Calculated properties

InAl3As4 (P-43m), Cd on In's site, an ordered alloy by HSE06 (remark: not checked against measurements) -> maximum stable charge state, q_max 0.00 e, lowest stable defect charge state -1 e
tetragonal ZnMgSe2 (P-4m2), phosphorus substitutional on selenium, alloy with ordered site occupancies by DD-RSH-CAM (remark: a further charge may be stable; this method missed its lab check) -> maximum stable charge state, q_max 3 e, lowest stable defect charge state -1 e
Aurivillius-phase strontium bismuth tantalate (Cmc2_1), carbon substitutional on oxygen, substitutional site 8b, coordination number 1 with Ta ligands, mean bond length at the site 1.89 Å by HSE06 (remark: a lower state may be missing) -> maximum stable charge state, q_max 6 e, lowest stable defect charge state -2 e
stibnite antimony sulfide, lead substitutional on antimony, Wyckoff position 4c, coordinated by 6 S at an average distance of 2.84 Å by r²SCAN+rVV10 with HSE06 band edges (remark: this method missed its lab check) -> maximum stable charge state, q_max 1 e, lowest stable defect charge state -1 e